DFT results

Q: What does r2SCAN+rVV10 give for ZrTe5 (space group Cmcm)?
A: The net spin moment is 0.00 Bohr magnetons per atom.

Task: estimate the DFT (r2SCAN) result for MgRh6As4 (space group P-6m2).
Answer: ΔH_f -0.58 eV atom⁻¹

Task: estimate the HSE (33% exact exchange) defect energies in mass action result for GaAs containing 10^19.65 Be atoms/cm³, grown at 850 °C and anion richness 0.5 (0 = anion-poor, 1 = anion-rich) (remark: in holes, at the solubility limit).
Answer: doping limit in cm⁻³ (log10) 20.03

Task: estimate the DFT (r2SCAN) result for interstitial H in HoPdCu4 (space group F-43m) (remark: 4f moments left out).
Answer: H binding energy (one added atom) 0.06 eV, volume change on inserting one H atom 3.2 Å³ and change in total magnetic moment of the cell on adding one H atom 0.00 μB

Q: What does DFT (r2SCAN) give for the (110) surface of AlPrSi (space group I41md)?
A: The surface energy σ is 1.20 J m⁻².

Q: What does RPBE with the computational hydrogen electrode give for the Rh/Ir(111) surface strained by +2%?
A: The η_ORR is 1.19 V.

Task: estimate the r2SCAN+rVV10 result for BeCN2 (space group P21/c).
Answer: net spin moment 0.00 Bohr magnetons per atom

Task: estimate the r2SCAN result for aluminum-doped 4H-SiC with a doping concentration of 10^19.3 cm⁻³, annealed at 2050 °C after growth at 2050 °C, an anion share of 1 and a hydrogen pressure of 10^−1 bar (remark: hydrogen from H2 or its compound with the anion, whichever gives it the lower chemical potential).
Answer: log₁₀(p/cm⁻³) 18.54, acceptor ionisation energy 0.160 eV and chemical potential excess over saturation -1.11 eV

Q: What does r2SCAN+rVV10 give for AuCl6In (space group C2) (without spin polarization)?
A: The mean atomic volume is 26.8 Å3/atom.

Q: What does DFT (r2SCAN) give for the (10-10) surface of Zr3Mo2Ga4 (space group P63/mcm)?
A: The work function Φ is 4.79 eV.

Task: estimate the DFT (PBE) result for the (111) surface of CsCl-type BiTh.
Answer: work function Φ 3.40 eV

Task: estimate the r2SCAN+rVV10 result for the (10-12) surface of Ba3(BO3)P (space group P63/mmc) (remark: may be polar).
Answer: surface energy σ 1.11 J m⁻²

Task: estimate the DFT (r2SCAN) result for BaCu3Sc2 (space group I4/mmm).
Answer: net spin moment 0.00 Bohr magnetons per atom

Task: estimate the HSE with 33% exact exchange result for lithium-doped ZnO with a dopant concentration of 10^17.8 cm⁻³, annealed at 750 °C after growth at 800 °C, an anion share of 1 and a hydrogen partial pressure of 10^−1 bar (remark: hydrogen from H2 or its compound with the anion, whichever gives it the lower chemical potential).
Answer: acceptor ionisation energy 0.499 eV

Task: estimate the DFT (r2SCAN) result for BeF6Mg2 (space group P-31m).
Answer: mean atomic volume 9.3 Å3/atom

Q: What does r2SCAN+rVV10 give for the (01-11) surface of CoKS2 (space group P-3m1) (without spin polarization)?
A: The surface energy σ is 0.60 J m⁻².

Q: What does r2SCAN+rVV10 give for TlCu4Se3 (space group P4/mmm)?
A: The mean atomic volume is 18.9 Å3/atom.

Q: What does RPBE give for the (010) surface of Ge2RuTh (space group Cmcm)?
A: The adsorption energy of atomic hydrogen at the GGA-RPBE level is -0.10 eV, the CO adsorption energy (RPBE) is -0.48 eV and the RPBE adsorption energy of H relative to that of CO is 0.38 eV.

Task: estimate the DFT (r2SCAN) result for the (110) surface of AlTaO4 (space group I41md).
Answer: surface energy σ 1.32 J m⁻²

Task: estimate the DFT (r2SCAN) result for AgCuO2 (space group P63/mmc).
Answer: net spin moment 0.00 Bohr magnetons per atom

Q: What does LDA against the same mixture give for Al13Hf2Ti5 (space group Pmmm) (compare: mixture)?
A: The formation energy with respect to competing phases (LDA) is 12 meV atom⁻¹.

Q: What does DFT (r2SCAN) give for F6GaMgRb (space group F-43m)?
A: The net spin moment is 0.00 Bohr magnetons per atom.

Q: What does r2SCAN+D4 give for O8S2Si (space group P-4)?
A: The mean atomic volume is 13.0 Å3/atom.

Q: What does r2SCAN+rVV10 give for AlO4Sb (space group I41md)?
A: The shear modulus is 132 GPa and the modulus of elasticity is 331 GPa.